rhombohedral Sc₄C₂Ge (space group R3m, no. 160), cell parameters taken from In₄C₂Ge by DFT-LDA -> density of electronic states g(E) within roughly 0.2 eV on either side of the Fermi level 0.829 states/eV per atom
NiAs-type BeTe by SCAN -> density of electronic states g(E) within roughly 0.2 eV on either side of the Fermi level 0.138 states/eV per atom, E − EZB 546.5 meV atom⁻¹
C11b WSi₂, -2.25% [100] uniaxial strain, lateral dimensions fixed by optB88-vdW -> density of electronic states g(E) within roughly 0.2 eV on either side of the Fermi level 0.102 states/eV per atom, strain energy Es 9.143 meV atom⁻¹, σ (uniaxial, tension positive) -9.707 GPa
InB2PAs2 (space group P3m1) by DFT-LDA -> density of electronic states g(E) within roughly 0.2 eV on either side of the Fermi level 0.136 states/eV per atom